The (010) surface of WMoSi4 (space group P21/m) (9.0 Å film) was studied in PBE (remark: doubtful: it includes the strain energy of another functional's geometry), where its surface energy equals 2.31 J/m2.
The (100) facet of diindium trioxide (space group No. 12) (6.4 Å thick film) was studied in r2SCAN+D3(BJ) (remark: doubtful: it includes the strain energy of another functional's geometry), where its surface energy equals 0.85 J/m2.
The (100) facet of ordered Sn₀.₅Si₀.₅O₂ (space group No. 82) (10.5 Å thick film) was studied in MACE-MPA-0 (machine-learned potential), where its surface energy equals 0.70 J/m2.
Within r2SCAN, the (010) facet of TiPtNiAl₃ (space group No. 38) (3.9 Å thick film) (remark: doubtful: it includes the strain energy of another functional's geometry) is found to have a surface energy of 1.78 J/m2.
The (100) facet of β-InGaO₃ (12.7 Å thick film) was studied in r2SCAN, where its surface energy equals 0.59 J/m2.
Within PBE, the (110) facet of bcc elemental iron (space group No. 229) (3.9 Å thick film) (remark: doubtful: it includes the strain energy of another functional's geometry) is found to have a surface energy of 2.50 J/m2. Experiment gives Fe (bcc, Im-3m) a mean surface energy of 2.1 J/m².
The (112̄0) facet of wurtzite aluminium nitride (space group No. 186) (9.4 Å thick film) was studied in PBE, where its surface energy equals 2.21 J/m2.
The (112̄0) facet of Cd₂Zn₃S₃Se₂ (space group No. 160) (3.9 Å thick film) was studied in LAK (remark: doubtful: it includes the strain energy of another functional's geometry), where its surface energy equals 0.36 J/m2.
Within MEAM (force field), the (001) facet of MoPt₂ (space group No. 71) (16.5 Å thick film) is found to have a surface energy of 2.65 J/m2.
The (100) facet of NiPt (space group No. 12) (4.4 Å thick film) was studied in PBEsol (remark: doubtful: it includes the strain energy of another functional's geometry), where its surface energy equals 2.35 J/m2.
Within revPBE, the (100) facet of NbTiO₄ (space group No. 119) (7.9 Å thick film) (remark: doubtful: it includes the strain energy of another functional's geometry) is found to have a surface energy of 0.50 J/m2.
The (0001) facet of β-tritin tetranitride (6.9 Å thick film) was studied in PBE, where its surface energy equals 1.50 J/m2.
Within PBEsol, the (100) facet of ordered Hf₀.₅Zr₀.₅Si (space group No. 14) (12.2 Å thick film) is found to have a surface energy of 2.18 J/m2.
The (010) facet of ordered Hf₀.₅Ti₀.₅Si (space group No. 26) (5.1 Å thick film) was studied in LDA (remark: doubtful: it includes the strain energy of another functional's geometry), where its surface energy equals 2.84 J/m2.
The (100) facet of Pb₃Sn₂SeTe₄ (space group No. 107) (4.5 Å thick film) was studied in PET-OMAD-S (machine-learned potential), where its surface energy equals 0.24 J/m2.
The (001) facet of ZrTa₂C₃ (space group No. 71) (19.3 Å thick film) was studied in r2SCAN (remark: doubtful: it includes the strain energy of another functional's geometry), where its surface energy equals 3.87 J/m2.